| formula | case | theory | remark | result |
|---|---|---|---|---|
| the gas-phase reaction BCl2(OtBu) → BCl(OtBu) + Cl | - | r²SCAN-D4//PBE0-D3(BJ) | not checked against measurements | bond dissociation enthalpy (BDE) at 298 K 479.3 kJ mol⁻¹ |
| gas-phase reaction Ti(NHtBu)(OMe)3 → Ti(OMe)3 + NHtBu | - | ωB97M(2)//PBE0-D3(BJ) | not checked against measurements | bond dissociation enthalpy (BDE) at 298 K 325.5 kJ mol⁻¹ |
| gas-phase reaction BMe2(NHiPr) → BMe2 + NHiPr | - | PBE0-D3(BJ) | not checked against measurements | bond dissociation enthalpy (BDE) at 298 K 531.3 kJ mol⁻¹; reaction entropy at a temperature of 298 K and a pressure of 1 bar 202 J/(mol K) |
| gas-phase reaction TiCp2Me2 → TiCpMe2 + Cp | - | ωB97M-V//PBE0-D3(BJ) | not checked against measurements; unsure, as CCSD(T) disagrees | bond dissociation enthalpy (BDE) at 298 K 307.5 kJ mol⁻¹; ΔG_rxn at 298 K and 1 bar 230 kJ mol⁻¹; ΔG_rxn at 500 K and 1 bar 181 kJ mol⁻¹; ΔG_rxn at 700 K and 1 bar 133 kJ mol⁻¹ |
| the gas-phase reaction InHBr2 → InBr2 + H | - | PBE0-D3(BJ) | not checked against measurements | bond dissociation enthalpy (BDE) at 298 K 261.6 kJ mol⁻¹; reaction entropy at a temperature of 298 K and a pressure of 1 bar 115 J/(mol K) |
| gas-phase reaction MnCp(vtms)(CO)2 → MnCp(vtms)(CO) + CO | vtms: vinyltrimethylsilane | r²SCAN-D4//PBE0-D3(BJ) | this method missed its lab check; the functionals disagree widely | bond dissociation enthalpy (BDE) at 298 K 177.2 kJ mol⁻¹ |
| gas-phase reaction Cu(acac)(PEt3) → Cu(acac) + PEt3 | acac: acetylacetonato | r²SCAN-D4//PBE0-D3(BJ) | this method missed its lab check | bond dissociation enthalpy (BDE) at 298 K 210.4 kJ mol⁻¹ |
| gas-phase reaction Ta(NtBu)(OiPr)3 → Ta(NtBu)(OiPr)2 + OiPr | - | r²SCAN-D4//PBE0-D3(BJ) | not checked against measurements | bond dissociation enthalpy (BDE) at 298 K 467.3 kJ mol⁻¹ |
| gas-phase reaction HfF4(py) → HfF4 + pyridine | py: pyridine | ωB97M-V//PBE0-D3(BJ) | not checked against measurements | bond dissociation enthalpy (BDE) at 298 K 108.9 kJ mol⁻¹; ΔG_rxn at 298 K and 1 bar 65 kJ mol⁻¹; ΔG_rxn at 500 K and 1 bar 34 kJ mol⁻¹; ΔG_rxn at 700 K and 1 bar 2 kJ mol⁻¹ |
| gas-phase reaction Ba(OAc)2 → Ba(OAc) + OAc | - | ωB97M(2)//PBE0-D3(BJ) | not checked against measurements | bond dissociation enthalpy (BDE) at 298 K 516.1 kJ mol⁻¹ |
| gas-phase reaction Li(OH) → Li + OH | - | ωB97M-V//PBE0-D3(BJ) | not checked against measurements | bond dissociation enthalpy (BDE) at 298 K 430.8 kJ mol⁻¹; ΔG_rxn at 298 K and 1 bar 398 kJ mol⁻¹; ΔG_rxn at 500 K and 1 bar 375 kJ mol⁻¹; ΔG_rxn at 700 K and 1 bar 352 kJ mol⁻¹ |
| gas-phase reaction MoF5(NEtMe) → MoF5 + NEtMe | - | CCSD(T)//PBE0-D3(BJ) | not checked against measurements | bond dissociation enthalpy (BDE) at 298 K 224.1 kJ mol⁻¹ |
| gas-phase reaction SnCl3(NMe2) → SnCl3 + NMe2 | - | CCSD(T)//PBE0-D3(BJ) | not checked against measurements | bond dissociation enthalpy (BDE) at 298 K 256.0 kJ mol⁻¹ |
| the gas-phase reaction SnH2(NHMe2) → SnH2 + HNMe2 | - | ωB97M-V//PBE0-D3(BJ) | not checked against measurements | bond dissociation enthalpy (BDE) at 298 K 103.2 kJ mol⁻¹; ΔG_rxn at 298 K and 1 bar 59 kJ mol⁻¹; ΔG_rxn at 500 K and 1 bar 29 kJ mol⁻¹; ΔG_rxn at 700 K and 1 bar -1 kJ mol⁻¹ |
| gas-phase reaction TiCl3(OiPr) → TiCl3 + OiPr | - | CCSD(T)//PBE0-D3(BJ) | not checked against measurements | bond dissociation enthalpy (BDE) at 298 K 422.7 kJ mol⁻¹ |
| gas-phase reaction RhCl(CO)2 → Rh(CO)2 + Cl | - | ωB97M-V//PBE0-D3(BJ) | not checked against measurements | bond dissociation enthalpy (BDE) at 298 K 359.8 kJ mol⁻¹; ΔG_rxn at 298 K and 1 bar 320 kJ mol⁻¹; ΔG_rxn at 500 K and 1 bar 291 kJ mol⁻¹; ΔG_rxn at 700 K and 1 bar 263 kJ mol⁻¹ |
| gas-phase reaction SiCl3(acac) → SiCl3 + acac | acac: acetylacetonato | ωB97M-V//PBE0-D3(BJ) | not checked against measurements | bond dissociation enthalpy (BDE) at 298 K 410.7 kJ mol⁻¹; ΔG_rxn at 298 K and 1 bar 348 kJ mol⁻¹; ΔG_rxn at 500 K and 1 bar 303 kJ mol⁻¹; ΔG_rxn at 700 K and 1 bar 260 kJ mol⁻¹ |
| gas-phase reaction Co(tfac)3 → Co(tfac)2 + tfac | tfac: trifluoroacetylacetonato | r²SCAN-D4//PBE0-D3(BJ) | not checked against measurements; the functionals disagree widely | bond dissociation enthalpy (BDE) at 298 K 259.1 kJ mol⁻¹ |
| gas-phase reaction CdCl2 → CdCl + Cl | - | PBE0-D3(BJ) | - | bond dissociation enthalpy (BDE) at 298 K 376.0 kJ mol⁻¹; reaction entropy at a temperature of 298 K and a pressure of 1 bar 136 J/(mol K) |
| gas-phase reaction Sn(OEt)4 → Sn(OEt)3 + OEt | - | ωB97M(2)//PBE0-D3(BJ) | not checked against measurements | bond dissociation enthalpy (BDE) at 298 K 323.0 kJ mol⁻¹ |
| gas-phase reaction Y(NCO)3 → Y(NCO)2 + NCO | - | ωB97M-V//PBE0-D3(BJ) | not checked against measurements | bond dissociation enthalpy (BDE) at 298 K 515.0 kJ mol⁻¹; ΔG_rxn at 298 K and 1 bar 465 kJ mol⁻¹; ΔG_rxn at 500 K and 1 bar 430 kJ mol⁻¹; ΔG_rxn at 700 K and 1 bar 394 kJ mol⁻¹ |
| the gas-phase reaction PMe2Ph → PMe2 + Ph | - | CCSD(T)//PBE0-D3(BJ) | not checked against measurements | bond dissociation enthalpy (BDE) at 298 K 351.2 kJ mol⁻¹ |
| the gas-phase reaction Pt(acac)2 → Pt(acac) + acac | acac: acetylacetonato | ωB97M(2)//PBE0-D3(BJ) | not checked against measurements | bond dissociation enthalpy (BDE) at 298 K 480.3 kJ mol⁻¹ |
| the gas-phase reaction InCl3(PMe3) → InCl3 + PMe3 | - | PBE0-D3(BJ) | this method missed its lab check | bond dissociation enthalpy (BDE) at 298 K 149.2 kJ mol⁻¹; reaction entropy at a temperature of 298 K and a pressure of 1 bar 147 J/(mol K) |
| gas-phase reaction Cr(C6H6)2 → Cr(C6H6) + C6H6 | - | r²SCAN-D4//PBE0-D3(BJ) | not checked against measurements | bond dissociation enthalpy (BDE) at 298 K 249.3 kJ mol⁻¹ |
| gas-phase reaction Sc(vinyl)Cl2 → ScCl2 + vinyl | - | PBE0-D3(BJ) | not checked against measurements | bond dissociation enthalpy (BDE) at 298 K 329.2 kJ mol⁻¹; reaction entropy at a temperature of 298 K and a pressure of 1 bar 162 J/(mol K) |
| gas-phase reaction IrCp(C4H6) → IrCp + butadiene | C4H6: butadiene | r²SCAN-D4//PBE0-D3(BJ) | not checked against measurements | bond dissociation enthalpy (BDE) at 298 K 450.4 kJ mol⁻¹ |
| gas-phase reaction GeCl(OiPr)3 → Ge(OiPr)3 + Cl | - | r²SCAN-D4//PBE0-D3(BJ) | - | bond dissociation enthalpy (BDE) at 298 K 400.7 kJ mol⁻¹ |
| the gas-phase reaction Ge(NEt2)4 → Ge(NEt2)3 + NEt2 | - | PBE0-D3(BJ) | not checked against measurements | bond dissociation enthalpy (BDE) at 298 K 284.5 kJ mol⁻¹; reaction entropy at a temperature of 298 K and a pressure of 1 bar 234 J/(mol K) |
| gas-phase reaction SiMe3I → SiMe2I + Me | - | CCSD(T)//PBE0-D3(BJ) | - | bond dissociation enthalpy (BDE) at 298 K 378.8 kJ mol⁻¹ |
| the gas-phase reaction WBr3 → WBr2 + Br | - | ωB97M(2)//PBE0-D3(BJ) | a ground state's spin is unsure | bond dissociation enthalpy (BDE) at 298 K 367.7 kJ mol⁻¹ |
| the gas-phase reaction Si(NMe2) → Si + NMe2 | - | r²SCAN-D4//PBE0-D3(BJ) | not checked against measurements | bond dissociation enthalpy (BDE) at 298 K 372.3 kJ mol⁻¹ |